r2SCAN+rVV10 gives Ca3CdZnAs2Se2 (R3m) a bulk modulus of 58 GPa.